Computed values

RbIn2TlSe4 (P-6m2), -1% biaxial strain in the (10-10) plane by DFT (PBEsol) (remark: doubtful) → static k value 20.2